With r2SCAN on r2SCAN+rVV10 geometries, we obtain for an N atom (bonded to 2 H and C, and to Rh of the surface) of intact adsorbed tBuNH2 on bare Rh(111) (coverage 1.01 per nm²) a Bader charge of N (ground state) of -1.11 e, a Bader charge of N (with the core hole, counting its charge) of -1.24 e and an adsorbate's gain of Bader electrons with the core hole (which overstates the charge transfer) of 0.49. With r²SCAN, we obtain for the N(S)–Nb(W) center in 2H-WS2 (#194) (2H polytype, at the measured lattice, charge 0, atom: N with 2 W at 2.00 Å and 1 Nb at 2.03 Å, part of the defect) a Bader charge of N (ground state) of -1.21 e. With r²SCAN, we obtain for B on N's site next to a vacancy of N in h-BN (P63/mmc) (at the measured lattice, charge +1) (remark: leaves out electrons in basins with no nucleus) a Bader charge of N (one atom 3.6 Å from the defect's centre) of -2.21 e, a Bader charge of N (one atom 3.8 Å from the defect's centre) of -2.19 e, a Bader charge of B (one atom 3.9 Å from the defect's centre) of 2.23 e and a Bader charge of B (one atom 4.4 Å from the defect's centre) of 2.22 e. Calculations on an N atom (in a molecule with no bond to the surface; bonded to 2 C and Si; accepting an H bond from O) of intact adsorbed SiMe3(NEt2) on amorphous Al2O3 with 7.2 OH per nm² (coverage 0.90 per nm²) with r2SCAN on r2SCAN+rVV10 geometries (remark: one small patch, and a learned potential made the glass; the surface is metastable, as it has a lower form) yield a Bader charge of N (ground state) of -1.50 e, a Bader charge of N (with the core hole, counting its charge) of -1.32 e and an adsorbate's gain of Bader electrons with the core hole (which overstates the charge transfer) of 0.11.